glassy InGaZnO$_4$, O atom (bonded to 2 In, 1 Ga and 1 Zn; 3.89 Å from the defect) at interstitial H (charge -1; as H on metal; nearest metals Ga at 1.5 Å, Zn at 2.3 Å, Ga at 2.5 Å, Ga at 2.9 Å and Zn at 3.0 Å) by HSE06 on r²SCAN geometries (remark: such values missed their lab check; a learned potential made the glass; the structure isn't a minimum in HSE06; usually not the lowest form at this charge) -> quadrupole coupling C_Q of ¹⁷O 1.86 MHz